Simulation summary

Formula, Space group, Functional, Theoretical minimum vertical band gap [eV]
Ag3BiGa2Se6, No. 82, PBEsol, 0.975